Computed values

formula  space group  case  theory  d(Mo–Mo) (most elongated Mo–Mo bond, tensile strain ε = 0%) [angstrom]  d(Mo–Mo) (most elongated Mo–Mo bond, tensile strain ε = 1%) [angstrom]  d(Mo–Mo) (most elongated Mo–Mo bond, tensile strain ε = 2.5%) [angstrom]  d(Mo–Mo) (most elongated Mo–Mo bond, tensile strain ε = 5%) [angstrom]  d(Mo–Mo) (most elongated Mo–Mo bond, tensile strain ε = 7.5%) [angstrom]  d(Mo–Mo) (most elongated Mo–Mo bond, tensile strain ε = 10%) [angstrom]
molybdenum  Im$\bar{3}$m, #229  under uniaxial tension along [100], all other stress components relaxed  r²SCAN  3.151  3.183  3.230  3.309  3.388  3.467